Simulation summary

At the r2SCAN+D4 level, Sb2Te3 (Cmcm) shows a net magnetic moment μ of 0.00 μ_B/atom.

At the r²SCAN level, LaAcCr2O6 (P42/mnm) (transition: Néel) shows a ΔE (magnetically ordered → spin-disordered) of 56 meV per spin, a ratio of spin-disordered to spin-ordered local moment magnitude of 101 % and a change in pressure from ordered to disordered local moments of 0.6 GPa.

According to r²SCAN, TiRh (Cmmm) has a maximum local moment m_max of 0.73 Bohr magnetons, a saturation magnetic polarisation Js of 0.00 T, an abs((N_↑ − N_↓)/(N_↑ + N_↓)) at EF of 0.0 % and a magnetic energy difference ΔE = E_other − EFM (lowest-energy other order) of -4 meV per magnetic atom.

At the an optimally tuned hybrid with spin-orbit coupling level, RbGaH2 (Pnma) shows a computed band gap of 2.77 eV.

According to r²SCAN, Zr3VAs5 (P63/mcm) has a volume of 18.3 Å³/atom.

At the PBE level, CuCr2S3Cl (R-3m) shows a volume of 18.0 Å³/atom.

At the a learned potential, which relaxed it where DFT didn't level, Ce2NiRuAl (Cmmm) shows a volume from machine-learning force field relaxation without DFT refinement of 19.80 Å³/atom, a MLIP formation energy of the MLIP-relaxed structure of -0.398 eV per atom and a ML-potential energy above competing phases at the potential's own optimised structure of 61 meV atom⁻¹.

According to PBE, ilmenite-type magnesium metasilicate has a formation enthalpy of -2.68 eV per atom. When MgSiO3 (R-3) is measured, the formation enthalpy is -1509 kJ/mol, or -3.128 eV/atom (akimotoite, 298 K).